Simulation summary

| compound | symmetry | functional | result |
|---|---|---|---|
| Ru3ScC | Pm-3m | r2SCAN+rVV10 | E_f -0.3 eV/atom |
| Ba3TeO6 (barium orthotellurate) | C2/c | r2SCAN | calculated Eg^dir 4.08 eV |
| CaZn2 | P6/mmm | r2SCAN | mass per unit volume 4.40 g/cm3; energy above the convex hull of competing phases 28 meV atom⁻¹; atomisation energy per atom 1.96 eV/atom; density of states at the Fermi level 0.62 per eV per atom |
| VAu3Te4 | P-43m | r2SCAN | mass per unit volume 7.83 g/cm3; energy above the convex hull of competing phases 59 meV atom⁻¹; atomisation energy per atom 3.20 eV/atom |